Simulation summary

Compound	Space group	Theory	Magnetic moment [μB per atom]
RbFrO	F-43m, no. 216	r²SCANh	0.00